Simulation summary

Task: estimate the HSE06@PBE result for Li8GeO6 [R-3].
Answer: calculated minimum direct energy gap 5.956 eV

Task: estimate the DFT (PBEsol) result for orthorhombic Mg1 Sb2 Si1 [No. 33].
Answer: formation enthalpy 0.0 eV atom⁻¹